formula; space group; case; method; result
MoSi2-type Au2Al; -; substitutional gallium impurity at the aluminum site (Ga(Al)), 1-in-16 replacement; DFT-HSE06; mean density of states in a window of roughly ±0.4 eV centred on EF 0.198 states/eV per atom
PdAuSnBi; P3m1; neutral palladium vacancy (V(Pd)), calculated in a cell of 36 atoms; DFT-r2SCAN; mean density of states in a window of roughly ±0.4 eV centred on EF 0.420 states/eV per atom
La2Zn3Ge; Pmm2; substitutional cadmium impurity at the zinc site (Cd(Zn)) (next to 2 Ge and 1 Zn), 1-in-12 replacement; DFT-r2SCAN; mean density of states in a window of roughly ±0.4 eV centred on EF 0.759 states/eV per atom
HfZr2CrN4; I-4m2; neutral hafnium vacancy (V(Hf)), calculated in a cell of 32 atoms; v2-sregTM; "mean density of states in a window of roughly ±0.4 eV centred on EF 0.339 states/eV per atom; DOS spin polarization near EF 22.22 %; highest spin moment of any atom 2.850 μ_B"